First-principles data

KLi(NH2)2 (space group Pnma, orthorhombic) by r²SCAN+rVV10 → pressure derivative of the band gap 139 meV/GPa, calculated V(dE_g/dV) -3.76 eV, calculated hydrostatic deformation potential of the lowest direct gap (dE/d ln V) -3.76 eV, bulk modulus 27.0 GPa
KHg(CN)2I (space group Cmcm, orthorhombic) by r²SCAN+rVV10 → pressure derivative of the band gap -68.3 meV/GPa, calculated V(dE_g/dV) 1.28 eV, calculated hydrostatic deformation potential of the lowest direct gap (dE/d ln V) 1.53 eV, bulk modulus 18.7 GPa
CaSi(BO3)2 (space group R-3) by DFT-r2SCAN → pressure derivative of the band gap 11.2 meV/GPa, calculated V(dE_g/dV) -1.60 eV, calculated hydrostatic deformation potential of the lowest direct gap (dE/d ln V) -0.72 eV, bulk modulus 143 GPa
Ba2Mn(PO4)2 (space group P21/c) by r²SCAN+U → pressure derivative of the band gap 35.6 meV/GPa, calculated V(dE_g/dV) -2.43 eV, calculated hydrostatic deformation potential of the lowest direct gap (dE/d ln V) -2.39 eV, volume dependence of the magnetic moment, ∂ln m/∂ln V 0.02, bulk modulus 68.3 GPa
Cu2InGaTe2Se2 (space group C2) by r²SCAN+rVV10 → pressure derivative of the band gap 45.0 meV/GPa, calculated V(dE_g/dV) -2.72 eV, calculated hydrostatic deformation potential of the lowest direct gap (dE/d ln V) -2.72 eV, bulk modulus 60.5 GPa
magnetoplumbite-type strontium hexagallate by DFT-r2SCAN → pressure derivative of the band gap 30.0 meV/GPa, calculated V(dE_g/dV) -5.87 eV, calculated hydrostatic deformation potential of the lowest direct gap (dE/d ln V) -5.87 eV, bulk modulus 196 GPa
C7H5Cl2O2Re (space group P21/m, monoclinic) by r²SCAN+rVV10 → pressure derivative of the band gap -57.4 meV/GPa, calculated V(dE_g/dV) 0.71 eV, calculated hydrostatic deformation potential of the lowest direct gap (dE/d ln V) 0.33 eV, bulk modulus 12.4 GPa
gallium tantalate (GaTaO4) (space group I41md, tetragonal) by DFT-r2SCAN → pressure derivative of the band gap 6.2 meV/GPa, calculated V(dE_g/dV) -1.45 eV, calculated hydrostatic deformation potential of the lowest direct gap (dE/d ln V) -1.45 eV, bulk modulus 232 GPa
La3CuSiSe7 (space group P63, hexagonal) by r²SCAN+rVV10 → pressure derivative of the band gap -15.4 meV/GPa, calculated V(dE_g/dV) 0.91 eV, calculated hydrostatic deformation potential of the lowest direct gap (dE/d ln V) 0.24 eV, bulk modulus 59.4 GPa
Co6OF11 (space group Amm2, orthorhombic) by r²SCAN+U → pressure derivative of the band gap -30.9 meV/GPa, calculated V(dE_g/dV) 3.61 eV, volume dependence of the magnetic moment, ∂ln m/∂ln V 0.11, bulk modulus 117 GPa
ZnIn2SnSb4 (space group I-42m, tetragonal) by r²SCAN+rVV10 → pressure derivative of the band gap 104 meV/GPa, calculated V(dE_g/dV) -4.93 eV, calculated hydrostatic deformation potential of the lowest direct gap (dE/d ln V) -4.93 eV, bulk modulus 47.3 GPa
pyrochlore yttrium ruthenate by DFT-r2SCAN → pressure derivative of the band gap -3.5 meV/GPa, calculated V(dE_g/dV) 0.73 eV, calculated hydrostatic deformation potential of the lowest direct gap (dE/d ln V) 0.73 eV, volume dependence of the magnetic moment, ∂ln m/∂ln V 0.38, bulk modulus 208 GPa
rubidium metaphosphate (RbPO3) (space group Pnma, orthorhombic) by DFT-r2SCAN → pressure derivative of the band gap 157 meV/GPa, calculated V(dE_g/dV) -3.56 eV, calculated hydrostatic deformation potential of the lowest direct gap (dE/d ln V) -3.56 eV, bulk modulus 22.7 GPa
Na3LiP2O7 (space group C2221) by DFT-r2SCAN → pressure derivative of the band gap 105 meV/GPa, calculated V(dE_g/dV) -5.55 eV, calculated hydrostatic deformation potential of the lowest direct gap (dE/d ln V) -5.78 eV, bulk modulus 53.1 GPa
Al2GeS (space group I-42d, tetragonal) by DFT-r2SCAN → pressure derivative of the band gap -29.8 meV/GPa, calculated V(dE_g/dV) 2.06 eV, calculated hydrostatic deformation potential of the lowest direct gap (dE/d ln V) 0.76 eV, bulk modulus 69.1 GPa
SrSe2 (space group I4/mcm, tetragonal) by r²SCAN+rVV10 → pressure derivative of the band gap -7.0 meV/GPa, calculated V(dE_g/dV) 0.33 eV, calculated hydrostatic deformation potential of the lowest direct gap (dE/d ln V) -0.97 eV, bulk modulus 47.1 GPa